The (111) surface of Pd5Se (C2/m) was studied in the study of adsorption in HSE06+D4 (starting from r2SCAN's structures), where its HSE06+D4 adsorption energy of carbon equals 1.37 eV.
orthorhombic MnFe$_{3}$O$_{5}$ (Cmcm) was studied in r2SCAN+U+rVV10 (remark: the magnetic order is undecided), where its magnetic moment equals 0.00 μB/atom.
ZnSiAsP (Cc) was studied in r²SCAN, where its mass density equals 4.12 g cm⁻³ and its energy above the convex hull of competing phases equals 4 meV/atom.
tetragonal Ti$_{2}$SnO$_{6}$ (P4$_{2}$/mnm) (ion: O, by: vacancy, directions: 1) was studied in r2SCAN (on a learned potential's structures, which DFT didn't relax again where its forces were small, with any size correction from that potential's own relaxations), where its activation energy for oxygen migration by the vacancy mechanism along the most favourable path equals 1.17 eV.
Within r²SCAN, cubic Hf$_{3}$CS$_{3}$ (I4$_{1}$32) is found to have a mass density of 8.81 g cm⁻³, an energy above the convex hull of competing phases of 2 meV/atom, an E$_{coh}$ of 6.70 eV per atom and a density of states at the Fermi level of 0.27 per eV per atom.
Within r2SCAN+rVV10, tetragonal La$_{3}$BiO$_{2}$ (I4/mmm) is found to have a computed band gap of 0.00 eV.
monoclinic AgHg$_{2}$InS$_{4}$ (Cm) was studied in HSE06, where its computed band gap equals 0.69 eV.
Within r²SCAN, the (001) surface plane of ordoñezite (ZnSb$_{2}$O$_{6}$) (remark: may be polar) is found to have an E$_{surf}$ of 2.23 J/m².
tetragonal Cu$_{2}$MgSnTe$_{4}$(110) surface (I$\bar{4}$) was studied in r²SCAN (remark: may be polar), where its E$_{surf}$ equals 0.41 J/m².
monoclinic TlAgHgSe$_{3}$ (Cm) was studied in r2SCAN+rVV10, where its mass density equals 7.20 g cm⁻³, its energy above the convex hull of competing phases equals 35 meV/atom, its E$_{coh}$ equals 2.61 eV per atom and its density of states at the Fermi level equals 0.02 per eV per atom.
Within r²SCAN, the (0001) surface of Mg2PdCu3 (R-3m) is found to have an E$_{surf}$ of 1.39 J/m².
Within r²SCAN, a skutterudite PrRu4As12(100) slab is found to have an E$_{surf}$ of 1.11 J/m².